First-principles data

trigonal Fe5Ge (P-3m1, No. 164), (10-12) facet by r2SCAN+rVV10 → surface energy 2.47 J/m2
orthorhombic YNi2Ga (Pnma, No. 62), (001) facet, spin-paired calculation by r2SCAN+rVV10 → surface energy 1.69 J/m2
trigonal Sc3Mg2Tc (P-3m1, No. 164), (01-11) facet by r2SCAN+rVV10 → surface energy 1.33 J/m2
monoclinic thorium titanate (C2/c, No. 15), (31-1) facet by r2SCAN meta-GGA → surface energy 0.98 J/m2
orthorhombic Sn4Te3S (Pmn21, No. 31), (001) facet by r2SCAN meta-GGA → surface energy 0.24 J/m2
orthorhombic La2Ni2Ag (Cmmm, No. 65), (151) facet, spin-paired calculation by r2SCAN+rVV10 → surface energy 1.15 J/m2
TmFe2Al (P63/mmc), (10-12) surface by r2SCAN meta-GGA → surface energy 1.79 J/m2
trigonal BiCo2O6 (P-31m, No. 162), (0001) facet by r2SCAN meta-GGA → surface energy 0.68 J/m2